Calculated properties

- film of cubic Si (110) on orthorhombic CsPbBr3 (010), lattice match 2: r2SCAN+rVV10 with HSE06 band edges valence offset (film less substrate) -0.0594 eV, conduction offset (film less substrate) -0.611 eV
- I-42d CuInSe2(101) on Fm-3m Li2S(111), fit 2: r2SCAN+rVV10 with HSE06 band edges valence offset (film less substrate) 1.04 eV, conduction offset (film less substrate) -2.54 eV